Computed values

Crystal & Symmetry & System & Method & Result \\
\hline
trigonal InGa5As3Sb3 & P3m1 & +2.4% biaxial strain in the (0001) plane & PET-MAD-S 1.6 (machine-learned potential) & E(ε) − E(0) 11.29 meV per atom; mean in-plane normal stress in the tension-positive convention 2.707 GPa \\
monoclinic hafnium triselenide (HfSe3) & P21/m & +1.5% uniaxial strain along [010], other dimensions held & r2SCAN+D3(BJ) & E(ε) − E(0) 2.154 meV per atom; longitudinal stress in uniaxial tension (+) or compression (−) 1.974 GPa \\